We ran r²SCAN+rVV10 on r²SCAN geometries on one impact of a neutral 6.8 eV Xe atom on adsorbate-free Pt(111) (incident axis tilted 45° from the surface normal, two top-layer Pt atoms 1.34 and 1.03 Å off axis, slab T = 0 K, at the time step of largest force on the projectile) (remark: not checked against measurements; one trajectory, not a mean) and found that its potential energy relative to the slab at rest and the projectile at infinity is 2.58 eV.

When one impact of a neutral 25 eV Ar atom on Si(100)-2×1 fully covered by Cl-Si-Si-Cl dimers (incident along the normal, on a line that passes 0.51 Å from Cl 1.9 Å above the top and 0.27 Å from Si at the top, slab at 0 K, at the moment of the greatest force on the projectile) is calculated with r2SCAN (remark: not checked against measurements; one trajectory, not a mean), the potential energy relative to the slab at rest and the projectile at infinity is 12.23 eV.

We ran PBEsol on r²SCAN geometries on one impact of a neutral 5 eV Ar atom on (0001) surface of graphite (incident axis tilted 60° from the surface normal, two top-layer C atoms 1.80 and 0.95 Å off axis, slab T = 0 K, at the time step of largest force on the projectile) (remark: not checked against measurements; one trajectory, not a mean) and found that its potential energy relative to the slab at rest and the projectile at infinity is 0.80 eV.

We ran r²SCAN+rVV10 on r²SCAN geometries on one impact of a neutral 25 eV He atom on adsorbate-free W(100) (incident along the normal, on a line that passes 0.46 Å from W at the top and 1.80 Å from W 1.5 Å below the top, slab at 0 K, at the moment of the greatest force on the projectile) (remark: not checked against measurements; one trajectory, not a mean) and found that its potential energy relative to the slab at rest and the projectile at infinity is 20.45 eV.